Ti2V2W3 [R-3m], neutral V-on-W antisite (8-fold site), 28-atom cell by DFT-PBEsol => density of electronic states g(E) within roughly 0.4 eV on either side of the Fermi level 1.359 states/eV per atom
Hf$_5$Te$_8$ [C2/m, No. 12], neutral point defect $\mathrm{V_{Hf}}$ (site 3 of 3), 26-atom supercell by DFT-r2SCAN => average displacement of first-nearest-neighbor atoms away from the defect site -0.046 Å, maximum displacement of a host atom from its unrelaxed position 0.116 Å
BaPd3Ga4 [P4/mmm], neutral Ba vacancy, 32-atom cell, from the pure elements by DFT-r2SCAN => energy of formation 3.7 eV
Ti$_2$Ru [I4/mmm, No. 139], point defect $\mathrm{Ta_{Ti}}$, 1-in-18 replacement by r2SCAN+SOC => density of electronic states g(E) within roughly 0.4 eV on either side of the Fermi level 0.897 states/eV per atom
Tl$_2$CO$_3$ [C2/m, No. 12], (001) surface plane, 19.2 Å thin film by TM (remark: doubtful: it includes the strain energy of another functional's geometry) => γ$_{surf}$ 0.2 J m-2
Pt7NiSi8 [Pm], Au substituting for Pt (site 7 of 7), 1 in 14 by MS0 (remark: doubtful: it includes the strain energy of another functional's geometry) => substitutional energy 1.8 eV
KVCl$_6$ [F-43m, No. 216], (110) surface plane, 6.8 Å thin film by DFT (LDA) => E$_{vac}$ − E$_{VBM}$ 7.2 eV
Ru$_7$Rh$_5$ [P-6m2, No. 187], point defect $\mathrm{Au_{Rh}}$ (next to 9 Rh and 3 Ru), 20% Au doping by DFT-r2SCAN => density of electronic states g(E) within roughly 0.4 eV on either side of the Fermi level 1.011 states/eV per atom
Nb4C2SiSn [P-6m2], neutral Si-on-C antisite, 32-atom cell, from the pure elements by DFT-PBEsol => energy of formation 2.6 eV
In$_3$Al$_3$P$_5$Sb [Pm, No. 6], point defect $\mathrm{Ru_{In}}$ (next to 4 P), 1-in-6 replacement by DFT-HSE06 (remark: doubtful: the moment doesn't fit the electron count, so bands are partly filled on this k-mesh) => theoretical energy of the lowest unoccupied state relative to the highest occupied state 0.000 eV, total magnetic moment per cell 1.5 μ_B, largest on-site spin moment 0.764 μ_B
TaCo$_2$Cu [Fm-3m, No. 225], point defect $\mathrm{Mn_{Ta}}$, 1-in-8 replacement by DFT (LDA) => density of electronic states g(E) within roughly 0.4 eV on either side of the Fermi level 0.668 states/eV per atom, spin polarisation in the vicinity of the Fermi level 9.71 %, total magnetic moment per cell 3.115 μ_B, largest on-site spin moment 2.550 μ_B
Na$_3$Ca$_3$AlP$_4$ [P6$_3$mc, No. 186] by DFT-HSE06 => theoretical widest gap in the density of states around E$_F$ 1.908 eV, theoretical energy of the lowest unoccupied state relative to the highest occupied state 1.908 eV
B6P3AsSb2 [Cm], neutral As-on-B antisite (next to 1 P), 36-atom cell by DFT-HSE06 => theoretical widest gap in the density of states around E$_F$ 0.448 eV, theoretical energy of the lowest unoccupied state relative to the highest occupied state 0.000 eV
TaPd9In2 [I4/mmm] by DFT-PBEsol => cell volume per atom 15 Å³/atom
CaMg$_2$Ag$_4$ [I4/mmm, No. 139] by DFT-r2SCAN => density of electronic states g(E) within roughly 0.4 eV on either side of the Fermi level 0.345 states/eV per atom
Mg$_2$RuH$_6$ [Fm-3m, No. 225], (111) surface plane, 3.8 Å thin film by DFT-PBEsol => E$_{vac}$ − E$_{VBM}$ 5.3 eV
TiCoCu2 [P4/mmm] by DFT-HSE06 => cell volume per atom 12 Å³/atom
TiPd$_2$ [I4/mmm, No. 139], (001) surface plane, 8.6 Å thin film by DFT-r2SCAN => average nearest-neighbor distance 2.663 Å, geometric slab thickness excluding atomic radii 7.050 Å, shortest interatomic distance 2.641 Å
WNi$_2$, (110) slab, approx. thickness: 11 Å, orientation: {111} (parent cubic basis) by DFT-PBEsol => workfunction 5.1 eV
2H-NbTe$_2$ [P6$_3$/mmc, No. 194], neutral point defect $\mathrm{Te_{i}}$, 24-atom supercell by DFT (LDA) => density of electronic states g(E) within roughly 0.4 eV on either side of the Fermi level 0.487 states/eV per atom
ordered Ta$_{0.75}$Nb$_{0.25}$Mo [Im-3m, No. 229] by DFT-r2SCAN (remark: doubtful) => Debye temperature from elastic constants 329.6 K
AuAg$_4$ [I4/mmm, No. 139], (110) surface plane, 8.1 Å thin film by r2SCAN+SOC => workfunction 4.3 eV
La3Ti2N6 [I4/mmm], (101) surface, 3.9 Å film by DFT-r2SCAN => workfunction 4.2 eV
Ta$_5$WAl$_2$C$_4$ [P-3m1, No. 164], neutral point defect $\mathrm{B_{i}}$, 48-atom supercell by DFT-PBEsol => density of electronic states g(E) within roughly 0.4 eV on either side of the Fermi level 0.336 states/eV per atom